Calculated properties

oxygen vacancy near the a-SiO2/a-InGaZnO4 interface, 6.4 Å from interface 1 on the amorphous InGaZnO4 side by HISS (remark: one site in one model; one charge is only metastable; the glass itself may hold the carrier; the defect moves or rebonds away from this site; a lower structure may be missing; the same calculation in HSE06 missed its lab check) → (+2/0) charge transition level above the a-InGaZnO4 VBM 3.81 eV
a-In-Zn-O (cation ratio In:Zn = 1:2), O atom (bonded to 4 Zn at 1.94 to 2.08 Å), quenched, defect-free, sample ID 4 by r2SCAN with semicore states (remark: such values missed their lab check; a learned potential made the glass) → electric quadrupole coupling constant C_Q of the O-17 nucleus 2.34 MHz